Calculated properties

With HSE06 hybrid DFT, we obtain for a (110)-oriented SrMg4 surface (I4/m) (film 10.2 angstroms in thickness) a calculated bandgap of 0.00 eV.

Calculations on the Se(Bi) defect in La3Cu3Bi4 (I-43d) (1 out of 16) with DFT (PBEsol) yield a calculated max. energy gap near EF of 0.298 eV and a calculated electronic gap between occupied and empty levels of 0.000 eV.

With DFT-LDA, we obtain for the Y(Lu) defect in Ba2LuWO6 (Fm-3m) (1 out of 4) (remark: doubtful: it includes the strain energy of another functional's geometry) a substitution energy of 0.06 eV.

Calculations on the Ta(Zr) defect (13-fold site) in ScZr2Fe (P4mm) (1 out of 16) with r2SCAN meta-GGA yield an average DOS within approximately ±0.4 eV of the Fermi level of 0.825 states/eV per atom.

With MACE-MPA-0 (machine-learned potential), we obtain for Rb4ZnCdPbSn (Cm) a mean atomic volume of 42.3 Å3/atom.

Calculations on the Mn(Ti) defect (8-fold site) in Ti4WRu3 (P4/mmm) (1 out of 16) with r2SCAN meta-GGA yield an average DOS within approximately ±0.4 eV of the Fermi level of 0.601 states/eV per atom, a near-EF spin polarization of 11.56 %, a net μ_spin per cell of 4.023 μ_B and a highest spin magnetic moment among all atomic sites of 3.873 μ_B.

With r²SCAN-L, we obtain for the V(Si)^0 defect (site 3 of 3) in WTiSi3C5 (P3m1) (supercell size: 40 atoms, reference: pure elements) (remark: doubtful: it includes the strain energy of another functional's geometry) a formation energy of 4.59 eV.

With r2SCAN meta-GGA, we obtain for a vanadium-for-Zn substitution in wurtzstannite CZGS (1 out of 4) a net μ_spin per cell of 3 μ_B and a highest spin magnetic moment among all atomic sites of 2.374 μ_B.

With revTPSS, we obtain for the Ta(i)^0 defect in La2TaN3O (Immm) (supercell size: 35 atoms, reference: pure elements) (remark: doubtful: it includes the strain energy of another functional's geometry) a formation energy of 3.76 eV.

With HISS, we obtain for TaNiSi (Pnma) a mean atomic volume of 13.1 Å3/atom.

Calculations on CdSnPSb (P1) with PBE0 yield a calculated max. energy gap near EF of 1.388 eV and a calculated electronic gap between occupied and empty levels of 1.388 eV.

Calculations on a neutral In vacancy (site 4 of 4) in In4Ga2AlP7 (R3m) (42-atom cell, from the pure elements) with DFT-LDA (remark: doubtful: it includes the strain energy of another functional's geometry) yield a formation energy of 4.29 eV.